[G0W0 from r²SCAN (with r²SCAN's spin-orbit coupling added)] Lu2O5RbSc [C2/m]: calculated direct bandgap E_g,dir (G0W0 with SOC) = 5.42 eV, calculated G0W0+SOC direct–fundamental gap difference = 0.02 eV